Relaxed structures from a DFT study of an O vacancy near the interface of GeO2 on Ge(111)

They can include metastable forms and reference structures, such as a clean host or a free molecule. Learned potentials proposed many of the starting structures, and made any amorphous part.

A periodic cell (Ge238H8O127, charge -2), relaxed in HSE06:
373
Lattice="10.0349 10.4286 0 -14.0489 10.4286 0 0.332 0.7601 27.855" pbc="T T T"
Ge -9.847 10.63 0.805
Ge 2.191 10.631 0.812
Ge -7.865 14.11 0.813
Ge 4.182 14.11 0.822
Ge -7.928 7.214 0.879
Ge 4.105 7.217 0.875
Ge -0.121 0.293 1.005
Ge 2.096 3.617 0.955
Ge -0.01 7.147 0.989
Ge -2.131 10.724 1.002
Ge 0.091 14.051 0.954
Ge -2.009 17.584 0.977
Ge -1.944 3.744 1.145
Ge -3.947 14.176 1.143
Ge -3.864 7.265 1.221
Ge -5.911 10.661 1.185
Ge 6.132 10.66 1.198
Ge -5.875 17.694 1.22
Ge -12.006 9.556 1.502
Ge 0.03 9.553 1.501
Ge -5.933 6.024 1.64
Ge 2.099 6.018 1.611
Ge -9.884 12.951 1.644
Ge 2.157 12.952 1.645
Ge -7.948 16.454 1.63
Ge 0.096 16.45 1.61
Ge 0.077 2.572 1.848
Ge -7.947 9.465 1.807
Ge 4.092 9.466 1.811
Ge -1.927 13.005 1.847
Ge -5.949 13.002 1.865
Ge 6.095 13.001 1.88
Ge -1.925 6.027 1.999
Ge -3.922 16.466 1.981
Ge -3.952 9.525 2.063
Ge 8.094 9.524 2.071
Ge -5.922 6.01 4.139
Ge 2.089 6.02 4.105
Ge -11.957 9.535 4.07
Ge 0.081 9.531 4.069
Ge -9.913 12.967 4.136
Ge 2.129 12.967 4.136
Ge -7.94 16.443 4.127
Ge 0.09 16.454 4.104
Ge -7.936 9.502 4.249
Ge 0.1 2.559 4.283
Ge 4.104 9.502 4.253
Ge -5.946 13.014 4.299
Ge -1.904 12.998 4.283
Ge 6.102 13.01 4.316
Ge -1.909 6.018 4.406
Ge -3.901 16.463 4.384
Ge -3.923 9.512 4.45
Ge 8.123 9.512 4.46
Ge 4.096 4.868 4.956
Ge -9.972 8.343 4.979
Ge 2.067 8.34 4.976
Ge -11.921 11.82 5.011
Ge 0.119 11.82 5.005
Ge 2.096 15.298 4.953
Ge -3.958 4.893 5.132
Ge 0.14 4.873 5.087
Ge -5.955 8.3 5.079
Ge 6.087 8.302 5.079
Ge -1.867 8.368 5.11
Ge -7.942 11.823 5.061
Ge 4.099 11.825 5.061
Ge -3.923 11.868 5.106
Ge 8.121 11.865 5.132
Ge -5.956 15.338 5.078
Ge -1.86 15.317 5.087
Ge -3.865 18.804 5.12
Ge 4.091 4.859 7.425
Ge 2.095 15.295 7.421
Ge 0.137 4.854 7.529
Ge -9.958 8.348 7.468
Ge -5.952 8.315 7.527
Ge 2.081 8.335 7.463
Ge 6.09 8.314 7.526
Ge -11.927 11.823 7.491
Ge -7.937 11.836 7.506
Ge 0.111 11.823 7.486
Ge 4.109 11.834 7.507
Ge -3.922 11.863 7.532
Ge -5.943 15.336 7.512
Ge -1.866 15.32 7.534
Ge -3.942 4.881 7.584
Ge -1.893 8.353 7.569
Ge 8.125 11.855 7.565
Ge -3.892 18.797 7.582
Ge -7.966 7.156 8.311
Ge 0.11 7.163 8.342
Ge 4.077 7.153 8.31
Ge -9.93 10.664 8.314
Ge -5.922 10.657 8.286
Ge -1.915 10.692 8.32
Ge 2.115 10.661 8.291
Ge 6.114 10.651 8.301
Ge 0.134 14.145 8.336
Ge -7.95 14.175 8.275
Ge -3.912 14.197 8.29
Ge 4.061 14.153 8.337
Ge 0.106 0.272 8.357
Ge -1.894 3.748 8.361
Ge 2.136 3.703 8.368
Ge -3.935 7.204 8.386
Ge -5.935 17.636 8.373
Ge -1.889 17.628 8.386
Ge 6.124 10.649 10.746
Ge -5.913 10.662 10.729
Ge 2.139 10.659 10.74
Ge -7.97 14.169 10.709
Ge -3.919 14.205 10.723
Ge -1.872 3.731 10.812
Ge 2.167 3.688 10.849
Ge -7.959 7.15 10.78
Ge 0.108 7.143 10.785
Ge 4.087 7.132 10.777
Ge -9.918 10.701 10.764
Ge -1.922 10.7 10.769
Ge 10.14 10.706 10.812
Ge 4.048 14.145 10.795
Ge 0.147 14.16 10.811
Ge -5.963 17.634 10.847
Ge -1.893 17.648 10.845
Ge -3.957 7.194 10.864
Ge 0.111 9.501 11.427
Ge -5.945 13.019 11.413
Ge -7.913 9.48 11.509
Ge 4.13 9.454 11.537
Ge 6.096 12.998 11.456
Ge -1.91 13.054 11.517
Ge -1.924 6.051 11.639
Ge -3.919 9.537 11.646
Ge 8.13 9.539 11.639
Ge -11.923 9.567 11.597
Ge -3.924 16.497 11.62
Ge 0.141 2.582 11.693
Ge -5.984 6.01 11.707
Ge 2.1 6.012 11.703
Ge 2.097 12.929 11.711
Ge -9.858 12.981 11.705
Ge -7.971 16.429 11.685
Ge 0.09 16.468 11.721
Ge 0.105 9.46 13.818
Ge -5.973 13.017 13.813
Ge -7.879 9.471 13.938
Ge 6.086 13.002 13.858
Ge -1.918 13.078 13.948
Ge 4.16 9.417 13.979
Ge -12 9.684 14.021
Ge -1.966 6.026 14.097
Ge -3.917 9.546 14.134
Ge 8.142 9.517 14.111
Ge -3.999 16.468 14.069
Ge 0.188 2.508 14.166
Ge -6.02 5.94 14.218
Ge 2.062 6.012 14.203
Ge -10.105 12.704 14.176
Ge 2.067 12.858 14.229
Ge -8.057 16.337 14.192
Ge 0.019 16.541 14.225
Ge -3.965 11.968 14.634
Ge -0.075 11.703 14.723
Ge 4.218 11.716 14.74
Ge -7.853 11.771 14.708
Ge 8.084 11.921 14.692
Ge -3.949 4.806 14.806
Ge -1.847 8.384 14.759
Ge 2.088 8.43 14.79
Ge -9.971 8.556 14.773
Ge -5.966 15.238 14.778
Ge -3.854 18.789 14.81
Ge 0.007 4.867 14.93
Ge -5.909 8.311 14.876
Ge 6.172 8.272 14.855
Ge -2.016 15.346 14.925
Ge 3.959 4.606 14.977
Ge 1.924 15.173 15.029
Ge -12.152 11.697 15.491
H -3.796 4.65 16.315
O -7.185 11.236 16.301
O -4.101 12.571 16.315
H -5.813 15.07 16.287
O 4.76 11.2 16.366
O -0.712 11.47 16.387
O 7.78 12.449 16.375
O -1.421 8.576 16.501
O 1.943 8.937 16.519
O -9.857 9.066 16.505
O 6.448 8.284 16.637
O -3.694 18.864 16.584
O 3.736 4.39 16.747
O -5.671 8.316 16.664
O 1.724 14.703 16.747
Ge -3.53 20.581 17.13
O -8.081 7.1 17.338
O 3.991 7.272 17.281
Ge -1.3 10.108 17.315
Ge 0.209 5.247 17.367
Ge -1.821 15.727 17.37
O -0.761 17.113 17.37
O -5.756 5.639 17.683
O 1.39 6.486 17.695
Ge -9.606 7.864 17.736
O -7.796 16.057 17.68
Ge -6.425 7.246 17.81
Ge 5.642 7.261 17.789
Ge 2.424 7.84 17.793
O -2.931 10.449 17.857
Ge -3.889 11.905 17.892
O 1.137 3.886 18.035
Ge -7.078 11.705 17.952
Ge 4.895 11.728 18
Ge 8.055 11.844 17.973
O -7.745 13.312 18.027
O 4.235 13.34 18.029
Ge 2.878 3.824 18.136
O 8.977 10.387 18.057
Ge 0.888 14.289 18.197
O -0.833 14.486 18.151
O -1.18 5.799 18.288
O -12.308 10.02 18.442
O -10.861 12.56 18.419
O -3.143 16.238 18.39
O 1.166 12.602 18.538
O -0.177 9.996 18.644
O -5.457 11.623 18.588
O 6.477 11.669 18.7
O -1.097 2.689 18.793
O -3.022 13.116 18.797
Ge -7.261 14.801 18.757
Ge 4.78 14.804 18.769
O -3.53 4.406 18.899
O -7.968 10.553 18.879
O 3.955 10.592 18.888
O -5.533 14.863 18.897
O -3.466 7.217 19.283
O -5.483 17.671 19.316
Ge -2.515 5.745 19.374
O 5.805 7.784 19.439
O -9.576 8.363 19.396
O 2.441 8.386 19.441
Ge -11.678 11.331 19.374
Ge -4.533 16.205 19.402
O 3.449 4.774 19.51
O -6.228 7.78 19.454
Ge 0.408 11.385 19.534
O 1.505 15.265 19.523
Ge -9.002 9.869 20.074
Ge 3.039 9.866 20.141
Ge -0.297 2.524 20.33
Ge -4.695 7.939 20.288
Ge 7.319 7.949 20.306
O 1.114 1.53 20.398
O -4.398 9.643 20.373
O 7.543 9.656 20.43
Ge -2.318 12.971 20.383
O -7.921 14.822 20.374
O 4.15 14.837 20.399
O -10.397 10.821 20.451
O -0.928 11.942 20.482
O 1.677 10.849 20.596
Ge -9.58 14.998 20.89
Ge 2.496 15.025 20.921
O 0.244 4.05 20.96
O -2.098 5.595 21.048
O -1.776 14.478 21.037
O -4.131 16.016 21.078
O -3.633 12.322 21.33
O 8.458 12.32 21.342
O -8.092 9.639 21.534
O 3.994 9.616 21.564
O 0.429 6.725 21.701
Ge -4.182 10.722 21.71
Ge 7.851 10.745 21.736
O -1.591 17.17 21.695
O -4.828 7.126 21.836
O -6.864 17.524 21.834
Ge -0.591 5.286 21.87
O 4.492 5.987 21.902
O -10.063 13.65 21.89
O 1.967 13.669 21.884
Ge -2.621 15.744 21.902
O 2.515 16.435 21.933
O 0.188 9.505 22.599
O -2.862 9.984 22.587
O 9.165 9.969 22.591
O -5.664 10.835 22.607
O -1.796 19.956 22.589
O 6.387 10.915 22.656
Ge 5.837 6.611 22.824
Ge -6.174 6.65 22.838
Ge 0.782 7.893 22.921
Ge -1.215 18.34 22.909
Ge -8.181 9.039 23.16
Ge 3.867 9.017 23.192
H -0.856 4.904 23.305
O -9.559 7.975 23.275
O 2.472 7.976 23.286
H -2.882 15.388 23.343
O 0.069 12.247 23.389
O -11.986 12.26 23.398
H -5.495 11.102 23.519
Ge -10.671 13.398 23.489
Ge 1.377 13.392 23.489
O 5.221 8.021 23.638
O -6.809 8.067 23.62
H 6.582 11.162 23.568
Ge -12.022 10.61 23.944
Ge 0.02 10.601 23.947
O -5.685 5.442 24.04
O -7.726 15.831 24.029
O 2.759 4.443 24.197
O 0.757 14.861 24.2
O -0.127 7.443 24.347
Ge -2.903 9.798 24.294
O -2.123 17.887 24.336
Ge -4.909 20.217 24.298
O -8.105 10.314 24.358
O 3.946 10.287 24.393
O -3.298 8.138 24.556
O -9.435 12.809 24.588
O 2.623 12.794 24.569
O -5.293 18.554 24.556
O -1.374 10.297 24.917
O -3.379 20.72 24.913
O -4.087 10.884 24.97
O 7.957 10.868 24.989
O -10.777 10.327 25.135
O 1.265 10.322 25.137
Ge -9.282 11.202 25.282
Ge 2.762 11.195 25.288
O -2.081 3.098 25.765
Ge 2.907 5.059 25.815
Ge -5.88 5.484 25.786
Ge 0.407 6.765 25.839
O -4.079 13.535 25.762
Ge 0.907 15.491 25.813
Ge -7.901 15.9 25.775
Ge -1.59 17.209 25.828
O -0.158 5.119 25.929
O -2.836 5.771 25.895
O 2.133 6.614 25.934
O -2.161 15.564 25.924
O -4.847 16.194 25.904
O 0.136 17.046 25.923
Ge -3.562 7.335 26.058
Ge -5.577 17.757 26.055
O 4.502 5.518 26.291
O -5.261 7.032 26.31
O 2.503 15.945 26.282
O -7.277 17.45 26.289
Ge -3.936 11.908 26.373
Ge 8.107 11.902 26.382
Ge -1.712 4.605 26.581
Ge -3.71 15.04 26.582
O -7.236 14.703 26.88
O 4.817 14.711 26.888
O -8.908 11.331 26.963
O 3.124 11.346 26.968
O 2.342 3.975 27.052
O -0.142 7.787 27.117
O 0.34 14.409 27.051
O -2.131 18.238 27.102
O -0.389 1.316 27.189
H -7.606 8.123 27.216
H 4.419 8.134 27.213
O -2.4 11.746 27.186
O -5.347 11.44 27.273
O 6.695 11.443 27.287
O -3.108 8.375 27.36
O -5.131 18.803 27.356
